Computed values

RbMgCrBr6, (11-20) thin film, thickness ≈ 10 Å, I substituted for the outermost Br by PBEsol → net magnetic moment 0.3 μB/atom
ordered Ba0.5Ca0.5Sc4Ga5 [I4/mmm] by PET-OMAD-S (machine-learned potential) → bulk modulus 67 GPa